Computed values

crystal	symmetry	functional	magnetic moment per atom [μB/atom]
tungsten aluminum germanide (W₃Al₄Ge₂)	C2	r²SCAN	0.00